Formula  Symmetry  Case  Method  Remark  Result
BMe3 adsorbed on Ir(111), with a quarter layer of O in fcc hollows (2×2)  -  coverage 0.98 per nm², intact  r²SCAN+rVV10  -  shortest adsorbate–surface B–O distance 1.67 Å; maximum change in B–C bond length upon adsorption 0.042 Å; maximum change in C–H bond length upon adsorption 0.012 Å
aluminum  Fm-3m  shear plane (110), shear direction [001], remaining stresses zero  RPBE  the same calculation in r2SCAN missed its lab check; in r2SCAN an instability sets in before the peak  theoretical shear strength at the first true-stress peak 7.43 GPa
diamond cubic silicon  Fd-3m  pair made of substitutional carbon and substitutional antimony (C_Si–Sb_Si), charge -1, atom: Si with 3 Si at 2.32 to 2.34 Å and 1 Sb at 2.56 Å, 2.6 Å from the defect  HSE06 ΔSCF on r²SCAN geometries  such values missed their lab check; one k-point can split like atoms by about 0.3 eV; the frozen core may make Si's shifts 10 to 20% too large  change in silicon 2p binding energy from its perfect-crystal value -0.31 eV
cubic boron phosphide  -  carbon dopant on a boron site (C_B), defects of charge +1 at 1 × 10²⁰ cm⁻³, no scattering by free electrons or holes  HSE06 (partly with r²SCAN force constants) + T-matrix and Boltzmann transport  the same calculation in r2SCAN missed its lab check on dopants that give free carriers  κph at room temperature for a 20 nm phonon-boundary scattering length 34.6 W m⁻¹ K⁻¹; κph at room temperature for a 100 nm phonon-boundary scattering length 107 W m⁻¹ K⁻¹; κph at room temperature for a 1000 nm phonon-boundary scattering length 284 W m⁻¹ K⁻¹
amorphous HfO2 surface bearing 6.7 OH groups per nm²  -  reaction O-H* + SiMe3(OMe) → O-SiMe3* + MeOH (SiMe3(OMe) = methoxytrimethylsilane), 1.19 nm² periodic slab model  rev-vdW-DF2//r²SCAN+rVV10  not checked against measurements; one patch of a glass that a learned potential made  adsorbed-product state energy with respect to the isolated reactants -0.88 eV; net reaction energy with reactants and products at infinite separation -0.24 eV; product desorption energy 0.63 eV
amorphous InGaZn4O7 with an amorphous Al2O3 overlayer  -  O atom (bonded to 1 H at 0.97 Å and 3 Al at 1.91 to 1.98 Å; bonded to the added H; 1.8 Å into the amorphous Al2O3 from the interface) at interstitial H (charge +1; 1.1 Å into the amorphous Al2O3 from the interface) in a stack  r²SCAN ΔSCF on HSE06 geometries  atoms' shifts narrowly missed their lab check; one small model of the interface; includes this model's interface dipole  O 1s BE shift (reference: mean peak position inside the amorphous InGaZn4O7, defect absent) 2.64 eV
decomposition of CCCC* into 2 C2* over the Ru/Si-terminated (110) surface of RuSi in the CsCl structure  -  -  harmonic transition-state theory on optB88-vdW//rev-vdW-DF2  the same calculation in rev-vdW-DF2 missed its lab check on barriers; the surface itself rearranges  log₁₀ of the forward rate constant kf (s⁻¹) at 200 °C 1.3; log₁₀ of the forward rate constant kf (s⁻¹) at 300 °C 3.3; log₁₀ of the forward rate constant kf (s⁻¹) at 400 °C 4.8
hydroxylated (0001) surface of α-quartz SiO2, initially with 9.7 geminal silanol groups nm⁻², after adsorbing 2.8 HF nm⁻²  -  in-plane supercell area: 1.44 nm2  r²SCAN+rVV10  -  vacuum level shift relative to the unmodified surface, referenced to the electrostatic potential deep in the slab -0.05 eV
Al3Ni5  Cmmm  0.2 at.% Ni excess, a < b  RPBE + transition-state theory with r²SCAN vibrations  the same calculation in r2SCAN missed its lab check on diffusion in compounds; a lower path may exist  Arrhenius activation energy of the c-axis mass-transport diffusion coefficient of complete formula units (not a tracer coefficient) at 300 °C 2.76 eV; common logarithm of the c-axis net-transport diffusivity (not the tracer value) of whole formula units in cm²/s at 100 °C -37.2; common logarithm of the c-axis net-transport diffusivity (not the tracer value) of whole formula units in cm²/s at 300 °C -24.6; common logarithm of the c-axis net-transport diffusivity (not the tracer value) of whole formula units in cm²/s at 400 °C -21.0
intermediate in the aqueous cleavage of the Si-O bond of Si(OSi(OH)3)(OH)2-OSi(OH)3 (a cluster model of SiO2) by H3PO4  -  3 further explicit waters, etchant at 1 mol/L, associative path; at this point: adduct  ωB97M-V/SMD//B3LYP-D4  -  Wiberg bond index (WBI) for the Si-O bond to the departing group 0.66; central Si atomic charge (IAO) 1.89 e; partial charge on the leaving oxygen from intrinsic atomic orbital analysis -1.02 e
Al(CH3CH(CH2)CH3)3I adsorbed on Al-terminated Al3Ti(110)  -  -  rev-vdW-DF2  -  shortest I-Al distance (adsorbate I, surface Al) 2.74 Å; d_max(Al-C) within the adsorbate 2.04 Å; maximum C-C bond length within the adsorbate 1.54 Å; internal Al-I bond length of the adsorbate 2.88 Å
the reaction PFO* → PO* + F* on Rh(211)  -  -  harmonic transition-state theory on RPBE//rev-vdW-DF2  -  log₁₀ of the forward rate constant kf (s⁻¹) at 200 °C 6.2; log₁₀ of the forward rate constant kf (s⁻¹) at 300 °C 7.3; log₁₀ of the forward rate constant kf (s⁻¹) at 400 °C 8.2; log10 of the site-normalized backward rate constant in s⁻¹ at unit coverages, 300 °C 3.7
rutile TiO2 with 1 Nd for Ti and 1 F for O in 8 formula units  -  lowest arrangement found, stress-free, space group P1, the ideal rutile cell's axes a ≤ b  PBEsol on r²SCAN+rVV10 geometries  this method missed its lab check; the rutile cell is partly reconstructed  electronic dielectric constant along a 5.56; electronic dielectric constant ε∞ along b 5.53; high-frequency relative permittivity parallel to the c axis 6.35
amorphous In-Ga mixed oxide with a molar In-to-Ga ratio of 3:1  -  O atom (bonded to 3 In at 2.06 to 2.13 Å), pristine, quenched model 2  LAK on r²SCAN geometries  such values missed their lab check; a learned potential made the glass  ¹⁷O QCC (C_Q) 2.99 MHz
N vacancy with added O near the interface of Al2O3 on GaN(0001)  -  1.5 Å deep in GaN, interface 1, Ga-face (0001) GaN/Al2O3  HSE06  one site in one model; the defect moves or rebonds away from this site; includes a wider rearrangement of the stack; not checked against measurements  binding energy Eb referenced to an isolated O atom, positive for a bound state, with the defect charge unchanged at +1 6.73 eV; Eb vs. free O atom (EF = EV of GaN, positive when bound) 3.75 eV; binding energy relative to an isolated O atom with the Fermi level at midgap of GaN (positive = bound) 6.73 eV; binding energy relative to an isolated O atom with the Fermi level at the conduction band minimum of GaN (positive = bound) 6.73 eV
ZrO2:(Al,Ta) in the polar Pca2₁ phase, on 6.25% and 6.25% of cation sites respectively  -  (001) film, 0% biaxial strain, Zr28Al2Ta2O64 SQS cell, single domain, axis 1 = long axis, axis 3 ∥ P (fluorite reference)  r²SCAN+rVV10  not checked against measurements  effective piezoelectric coefficient d33,f of a clamped film along the film normal -4.76 pm/V